formula & symmetry & case & functional & formation energy from the elements [eV per atom] & observed \\
\hline
LaNaRb$_2$Sb$_2$ & Ibam & - & r2SCAN meta-GGA & -0.85 & - \\
cubic PdCs$_2$Br$_6$ & - & - & r2SCAN meta-GGA & -1.19 & - \\
MnNa$_2$O$_4$ & Cmcm & - & r²SCAN+U & -1.60 & MnNa2O4 (phase not stated): formation enthalpy -1156 kJ/mol, or -1.7116 eV/atom (298 K) \\
VCr4Al2C3 & R-3m & no spin & r2SCAN meta-GGA & -0.14 & - \\
Na3CuFe2O6 & C2/m & - & r²SCAN+U & -1.59 & - \\
Al$_7$Pt$_4$Y$_3$ & Immm & - & r2SCAN meta-GGA & -1.07 & - \\
Mn$_2$Gd$_2$I & Cmcm & - & r²SCAN+rVV10 & -0.41 & - \\
SrMn(PO4)2 & C2/c & - & r²SCAN+U & -2.62 & - \\
WBr2F & Cmcm & - & r²SCAN+U+rVV10 & -1.19 & - \\
Mn2Pt3(CN)6 & C2/m & - & r2SCAN meta-GGA & 0.05 & - \\
NbAgSe2 & P6_3mc, no. 186 & - & r²SCAN+D4 & -0.69 & - \\
dipotassium tetrabromozincate & P21/m & - & r²SCAN+rVV10 & -1.60 & - \\